Computed values

elementary step CH3CH* + * → CH2CH* + H* on Rh(100); optB88-vdW//rev-vdW-DF2 (remark: not checked against measurements); reaction energy E_rxn, non-interacting separate adsorbates: -0.27 eV
the reaction H2O* + F* → HF* + OH* on Ir(100); RPBE//rev-vdW-DF2 (remark: not checked against measurements); reaction energy E_rxn, non-interacting separate adsorbates: -0.12 eV